crystal & space group & functional & refractive index along the a axis at 589 nm & index of refraction for b-polarized light (589 nm) & refractive index at 589 nm for light polarized along c \\
\hline
Na2YReN4 & I212121 & r²SCAN shifted to the HSE06 gap & 2.47 & 2.56 & 2.66 \\